DFT results

- BNi₂ (space group No. 70): r²SCAN shear modulus 107 GPa, Young's modulus (Y) 285 GPa
- AuPS4 (space group C2/c): r2SCAN+rVV10 E_f -0.18 eV atom⁻¹
- MgPt3O6 (space group Cmmm): r2SCAN+U net magnetic moment μ 0.00 μ_B/atom
- AsCdRb (space group No. 187): HSE06 with spin-orbit coupling calculated band gap Eg 0.27 eV
- AlMg₃Yb₄ (space group No. 229): r²SCAN average volume per atom 27.0 A^3/atom
- GeLiMn (space group No. 216): PBE average volume per atom 17.5 A^3/atom
- IrLi₂Sb (space group No. 216): r²SCAN shear modulus 37 GPa, Young's modulus (Y) 100 GPa
- AuTaZn (space group No. 194): r²SCAN shear modulus 66 GPa, Young's modulus (Y) 177 GPa
- Mn₂O₆ReTi (space group No. 146): r2SCAN+U net magnetic moment μ 0.70 μ_B/atom
- Cs4AuSbCl10 (space group Cmmm): r2SCAN+rVV10 calculated band gap Eg 0.05 eV
- ReRu2B5 (space group P-6m2): r²SCAN ρ_calc 9.94 g/cm^3, formation energy with respect to competing phases -2 meV per atom, E_coh 6.78 eV atom⁻¹, DOS at the Fermi level 0.19 per eV per atom
- Ba₂Cl₆Mn (space group No. 225): r2SCAN+U net magnetic moment μ 0.00 μ_B/atom
- BiCsPb (space group No. 15): r²SCAN ρ_calc 5.11 g/cm^3, E_coh 2.25 eV atom⁻¹
- AsNi₆ (space group No. 148): PBE net magnetic moment μ 0.14 μ_B/atom
- Se₄TaTl₃ (space group No. 217): r2SCAN+rVV10 bulk modulus 26 GPa
- PaSi₃ (space group No. 221): r²SCAN bulk modulus 124 GPa
- LiNi₂Si (space group No. 225): r2SCAN with the coupling to phonons electronic heat capacity coefficient γel (r2SCAN functional) 6.47 mJ/(mol K²)
- Li₂O₆TeTi (space group No. 34): r²SCAN average volume per atom 10.4 A^3/atom
- Mo₂NaO₈Y (space group No. 89): r²SCAN ρ_calc 4.80 g/cm^3, formation energy with respect to competing phases 40 meV per atom, E_coh 5.85 eV atom⁻¹
- Pb₄S₃Se (space group No. 166): r2SCAN+rVV10 E_f -0.67 eV atom⁻¹
- Ba₂CMn₂P₂ (space group No. 12): r²SCAN maximum local magnetic moment 3.66 μ_B, saturation magnetization 0.00 T, abs(P(EF)) 0.0 %, energy of the lowest non-ferromagnetic order relative to the ferromagnetic state -434 meV per magnetic atom
- CuMgS₃Sc (space group No. 186): r2SCAN+rVV10 net magnetic moment μ 0.00 μ_B/atom
- Al₂As₄CdSi (space group No. 121): PBE ρ_calc 4.27 g/cm^3, formation energy with respect to competing phases 5 meV per atom, E_coh 3.31 eV atom⁻¹
- Lu2HgS2F4 (space group P-3m1): HSE06 calculated Eg^dir 3.13 eV